According to r²SCAN, cubic PdHgPb [F$\bar{4}$3m] has a width of the hyperbolic range of photon energy of 0.00 eV, a chroma C* of 10, a lightness L* of 89, a redness a* of -1, a yellowness b* of 10 and a least plasma energy over polarisations of 6.99 eV.